GGA-PBEsol predicts that trigonal NbCr3Al2C2 (space group No. 156) (remark: without LO-TO splitting) has a maximum zone-center phonon frequency (no LO-TO splitting) of 691 1/cm. r²SCAN predicts that hexagonal ZrCrN2 (space group No. 174) has a mass density of 6.563 g/cc, a mean nearest-neighbour distance of 2.013 Å, a cell length a of 5.135 Å, a c of 5.693 Å and a mean first-shell distance at the Cr site of 2.030 Å. LDA gives cubic CrHf2Pd (space group No. 225) an atomic volume of 16.1 Å^3/atom. GGA-PBEsol predicts that hexagonal tungsten mononitride (WN) (space group No. 186) (-0.8% equibiaxial strain in (0001)) has a density of states N(E) averaged over approximately EF ± 0.4 eV of 0.402 states/eV per atom and a mean in-plane stress (negative in compression) of -5.263 GPa.